Simulation summary

formula; functional; remark; length of the breaking Ta-C bond in the transition state [Å]; rigid-slab imaginary frequency at the first-order saddle point, given as a positive number [cm^-1]; net atomic Bader charges summed over the adsorbate in the transition state [e]; ZPE correction to Ea,fwd [eV]
the reaction Ta(C2H4)(CH3)3Cl* → Ta(CH3)3Cl* + C2H4* on Al-terminated Al3Ta(110); rev-vdW-DF2; a lower path, on which other bonds change too, may exist; 3.39; 110; -1.55; -0.02